We ran r2SCAN+U on Sr9YV6O26 (space group Pm) (remark: the magnetic order is undecided) and found that its maximum local magnetic moment is 0.86 Bohr magnetons, its μ_0M is 0.02 T and its FM stabilisation energy against the most favourable competing order is 0.0 meV per magnetic atom.

We ran PBEsol on YFe11Si (space group P4/nmm) (remark: the magnetic order is undecided) and found that its maximum local magnetic moment is 2.17 Bohr magnetons, its μ_0M is 1.51 T, its magnitude of the spin polarisation of the Fermi-level density of states is 52 % and its FM stabilisation energy against the most favourable competing order is 0.0 meV per magnetic atom.